Simulation summary

According to HSE06+D3, NiAs2S4 (P21/c) has a computed lowest direct bandgap of 1.98 eV, a ρ of 3.83 g cm⁻³ and a decomposition energy (negative if stable) of 160 meV per atom.

At the r²SCAN level, lithium monosilicide (Fd-3m, No. 227) shows a computed band gap of 0.00 eV.